DFT results

Compound & Space group & Case & measured & Functional & Remark & Result \\
\hline
TaTi & Pm$\bar{3}$m & - & - & r²SCAN & - & density of states at the Fermi level 2.071 states/eV per atom; avg. Fermi velocity v$_{F}$ 3.672 10⁵ m/s; ΔE relative to P3m1 -23.35 meV per atom \\
Ge$_{3}$Sn$_{3}$Si$_{2}$ & Cm & at 1.5 GPa & - & PBE & - & density of states at the Fermi level 0.038 states/eV per atom \\
ReSSe & - & nanosheet, on the lattice of WSSe & - & PBEsol & - & density of states at the Fermi level 1.215 states/eV per atom \\
MnTe & Fm$\bar{3}$m & +1% biaxial strain in the (111) plane & unstrained MnTe (NiAs type, P63/mmc): ordered moment = 5 μB (for Mn) & RPBE & not the ground state & density of states at the Fermi level 0.484 states/eV per atom; avg. Fermi velocity v$_{F}$ 5.029 10⁵ m/s; spin polarization ratio near the Fermi energy 11.02 %; maximum local spin moment 4.431 μ_B; energy difference ΔE with respect to the unstrained lattice 1.060 meV per atom; mean in-plane stress σ$_{∥}$ (positive = tensile) 0.754 GPa \\
WTaCN & Cm & - & - & LDA & - & density of states at the Fermi level 0.101 states/eV per atom \\
TiPTe$_{3}$ & - & nanosheet & - & LDA & doubtful & density of states at the Fermi level 0.903 states/eV per atom; spin polarization ratio near the Fermi energy 27.08 %; maximum local spin moment 0.449 μ_B \\
TaSTe & P$\bar{6}$m2 & - & - & PBE+D3(BJ) & - & density of states at the Fermi level 1.415 states/eV per atom \\
AgAuPd$_{2}$ & C2/m & - & - & PW91 & - & density of states at the Fermi level 0.570 states/eV per atom; avg. Fermi velocity v$_{F}$ 5.289 10⁵ m/s \\
GaTlNP & R3m & at 3 GPa & - & PBE & - & density of states at the Fermi level 0.384 states/eV per atom \\
Ag$_{5}$As & R32 & +0.8% biaxial strain in the (0001) plane & - & PBEsol & - & density of states at the Fermi level 0.228 states/eV per atom; energy difference ΔE with respect to the unstrained lattice 0.857 meV per atom; mean in-plane stress σ$_{∥}$ (positive = tensile) 1.081 GPa \\
C15 TiCo2 & Fd-3m & - & - & PBEsol & - & density of states at the Fermi level 1.438 states/eV per atom \\
HfSeTe & P3m1 & at 2 GPa & - & PBE & - & density of states at the Fermi level 0.249 states/eV per atom; avg. Fermi velocity v$_{F}$ 4.274 10⁵ m/s \\
Ga$_{2}$Ag$_{2}$SSe$_{3}$ & P3m1 & on the lattice of In2Ga2SSe3 & - & PBE+D3(BJ) & doubtful & density of states at the Fermi level 0.750 states/eV per atom \\
NiPdSi$_{2}$ & Pmn2$_{1}$ & - & - & PBEsol & - & density of states at the Fermi level 0.294 states/eV per atom \\
Ba2TiNbO6 & P4/mmm & - & - & r²SCAN & - & density of states at the Fermi level 0.223 states/eV per atom \\
Zr$_{3}$C & R$\bar{3}$c & - & - & PBE & - & density of states at the Fermi level 0.885 states/eV per atom \\
Ni & Fm$\bar{3}$m & - & shear modulus = 76 GPa (fcc), Young's modulus = 200 GPa (annealed), C11 = 246.5 GPa (fcc) & PBEsol & - & density of states at the Fermi level 1.616 states/eV per atom; avg. Fermi velocity v$_{F}$ 3.056 10⁵ m/s; spin polarization ratio near the Fermi energy -79.60 %; modulus of rigidity (Hill average) 111.6 GPa; modulus of elasticity (Hill average) 288.6 GPa; C$_{11}$ 325.2 GPa \\
CaLa3In4 & I4mm & - & - & WC & - & density of states at the Fermi level 0.952 states/eV per atom \\
TaN & P63/mmc & - & - & PW91 & - & density of states at the Fermi level 0.285 states/eV per atom; avg. Fermi velocity v$_{F}$ 4.508 10⁵ m/s \\
CuZnH3 & Pm-3m & - & - & r²SCAN & - & density of states at the Fermi level 0.171 states/eV per atom \\
MoWO$_{4}$ & Cmmm & - & - & PW91 & - & density of states at the Fermi level 0.301 states/eV per atom \\
NbY & P$\bar{6}$m2 & - & - & r²SCAN & - & density of states at the Fermi level 1.009 states/eV per atom; avg. Fermi velocity v$_{F}$ 2.877 10⁵ m/s \\
Sn$_{2}$ZnCuO$_{6}$ & R3 & - & - & PBEsol & - & density of states at the Fermi level 0.481 states/eV per atom; spin polarization ratio near the Fermi energy -100 %; maximum local spin moment 0.616 μ_B \\
NiPtGe$_{2}$ & Pmn2$_{1}$ & +2% uniaxial strain along [001] & - & PBEsol & - & density of states at the Fermi level 0.361 states/eV per atom \\
L12 Ni$_{3}$Fe & - & +1% uniaxial strain along [001] & unstrained Ni3Fe (Cu3Au type, Pm-3m): ordered moment = 2.97 μB (for Fe, ordered, neutron diffraction) & optB88-vdW & - & density of states at the Fermi level 0.792 states/eV per atom; spin polarization ratio near the Fermi energy -62.46 %; maximum local spin moment 2.842 μ_B; energy difference ΔE with respect to the unstrained lattice 0.604 meV per atom; axial stress under uniaxial loading (tensile positive) 1.717 GPa \\
cubic TaC & - & - & - & LAK & - & density of states at the Fermi level 0.302 states/eV per atom; avg. Fermi velocity v$_{F}$ 10.50 10⁵ m/s \\
InAuPdCo & F$\bar{4}$3m & at 4 GPa & - & PBE & - & density of states at the Fermi level 1.179 states/eV per atom; avg. Fermi velocity v$_{F}$ 2.711 10⁵ m/s; spin polarization ratio near the Fermi energy -70.35 %; maximum local spin moment 1.565 μ_B \\
SnPbAu$_{4}$P$_{4}$ & Amm2 & at 4 GPa & - & r²SCAN & - & density of states at the Fermi level 0.316 states/eV per atom \\
AlGaNP & Pmm2 & - & - & LDA & - & density of states at the Fermi level 0.030 states/eV per atom \\
VRuO4 & Cmmm & - & - & PBE & - & density of states at the Fermi level 0.637 states/eV per atom \\
NiS & Fm$\bar{3}$m & -1% biaxial strain in the (001) plane & - & r²SCAN & - & density of states at the Fermi level 0.601 states/eV per atom; avg. Fermi velocity v$_{F}$ 7.296 10⁵ m/s; energy difference ΔE with respect to the unstrained lattice 2.974 meV per atom; mean in-plane stress σ$_{∥}$ (positive = tensile) -3.384 GPa \\
Ni$_{4}$GeSi$_{3}$ & Pm & at 16 GPa & - & PBE & doubtful & density of states at the Fermi level 0.227 states/eV per atom \\